{"compound": "Si30C10O55H30 supercell representing OSG (SiCOH) with 1 terminal methyl per 3 Si", "system": "reaction Si-O + H2O → Si-OH + H-O of one molecule with one Si-O bond, at one 1.64 Å bond picked for a low transition state, with the attacked Si bonded to 3 O and 1 C, and the leaving O to 2 Si at an angle of 124° to the bond, before the molecule comes", "method": "r2SCAN+rVV10", "remark": "the glass is a bond-switching model", "net Bader charge of the silicon atom under attack [e]": 3.15, "atoms-in-molecules (AIM) net charge of the leaving oxygen [e]": -1.63}
{"compound": "threefold-coordinated Si with a dangling bond and three Si neighbours near the interface of SiO2 with Si0.75Ge0.25(001) pseudomorphically strained to Si", "system": "0.8 Å into the Si0.75Ge0.25 from interface 2, total charge 0, reaction: Si• + H2O → Si-OH + H", "method": "r2SCAN+rVV10", "remark": "one path at one site in one model; the bonds that change differ from those named; the released atom ends up bonded, not free; the reactants have a lower arrangement; not checked against measurements", "EIS relative to neutral DB + H2O(g) [eV]": -0.30}
{"compound": "the aqueous conversion of [Pb(OH)2(H2O)2] (distorted seesaw, singlet) to [Pb(OH)2(H2O)] (trigonal pyramidal, singlet)", "system": "balanced by liquid water", "method": "PBE0-D3(BJ)/SMD//B3LYP-D4 with no outer waters", "remark": "not checked against measurements", "standard Gibbs energy change (ΔG°, 25 °C) [kJ mol⁻¹]": -7.4}
{"compound": "gaseous RuH2(PF3)2", "system": "name: dihydridobis(trifluorophosphine)ruthenium", "method": "ωB97M-V//ωB97X-D3(BJ)", "cation relaxation energy (E_rearranged − E_neutral geometry) [eV]": -0.81, "anion relaxation energy (E_relaxed − E_neutral geometry) [eV]": -0.93}
{"compound": "MeOH adsorbed on fluorinated monoclinic HfO2(001), with 7.6 bridging F per nm²", "system": "intact molecule, surface coverage 0.95 nm^-2", "method": "r2SCAN+rVV10", "remark": "one of several forms of this termination; the surface is metastable, as it has a lower form", "net Bader charge of the adsorbate [e]": 0.06, "vacuum energy level shift on adsorption [eV]": -0.64}
{"compound": "Sb 6-mer on monolayer hexagonal BN", "system": "prior to any reaction with the substrate", "method": "r2SCAN+rVV10", "remark": "this method missed its lab check", "energy of the heaped or upright form less the flat-lying form [eV]": -1.91}
{"compound": "an extra La atom in amorphous SiOCN with 11% H", "system": "charge +2, Fermi level at mid-gap, mean over cells' lowest sites", "method": "r²SCAN", "remark": "not checked against measurements; the glass is a bond-switching model; charge or spin leaves the guest in some cells", "dissolution energy relative to bulk La [eV]": -0.04, "formation energy with μ_La set to the energy of an isolated La atom [eV]": -3.97}
{"compound": "BaIn", "space_group": "Cmcm", "system": "structure optimized with r2SCAN, axes chosen so that b > a > c", "method": "r2SCAN+SOC", "specific Sharvin conductance, (111) plane [×10¹⁵ S/m²]": 0.127}
{"compound": "formation of Hhfac* and CH3O* from hfac* and CH3OH* on Ir(111)", "system": "Hhfac: hexafluoroacetylacetone (enol), hfac: hexafluoroacetylacetonate", "method": "RPBE//rev-vdW-DF2", "remark": "a lower minimum lies just before the saddle; the top lies below the separated reactants or products", "reaction barrier referenced to the separately adsorbed reactants [eV]": 0.21}
{"compound": "amorphous Si3N4 with 4.3 NH2 and 4.3 NH per nm²", "system": "reaction phenol → OPh* + H* (by O-H scission, opening one of the surface's Si-N bonds), 1.16 nm² cell", "method": "r2SCAN+rVV10", "remark": "one patch of a glass that a learned potential made; the slab has a lower form", "partial charge of the reacting Si atom at the transition state from Bader analysis [e]": 3.16, "partial charge of the reacting N atom at the transition state from Bader analysis [e]": -1.67, "partial charge of the reacting O atom at the transition state from Bader analysis [e]": -1.29, "partial charge of the reacting H atom at the transition state from Bader analysis [e]": 0.43}
{"compound": "extra Mg atom in amorphous SiO2 with one OH group per six Si", "system": "εF = Eg/2, referenced to the VBM", "method": "r²SCAN", "remark": "not checked against measurements; the glass is a bond-switching model", "lowest-energy charge state [e]": 2}
{"compound": "amorphous InGaZnO4 of low density (5.24 g/cm³)", "system": "O atom (bonded to 2 Ga and 1 Zn; 3.31 Å from the defect) at an O vacancy (charge 0; the missing O was bonded to 2 In and 1 Zn; nearest metals In at 1.6 Å, In at 1.7 Å, Zn at 2.2 Å, Ga at 3.2 Å and Zn at 3.3 Å)", "method": "r²SCAN", "remark": "not checked against measurements; a learned potential made the glass; with the core hole its sign may differ", "initial-state chemical shift of the O 1s binding energy from its mean in the defect-free film [eV]": 0.15, "defect-induced initial-state shift in the O 1s binding energy of the same atom [eV]": 0.12}